orthorhombic CrHfCN (Fdd2, #43) by HSE12s -> calculated band-gap energy 0.0 eV
orthorhombic Mg4CuS5 (Immm, #71) by r2SCAN meta-GGA -> calculated band-gap energy 0.0 eV
rhombohedral Pb2La2ZnW2O12 (R-3, #148) by OFR2 -> calculated band-gap energy 2.9 eV
monoclinic Mg6Te5Se (C2/m, #12), -2.4% [010] uniaxial strain by TPSSh -> calculated band-gap energy 1.1 eV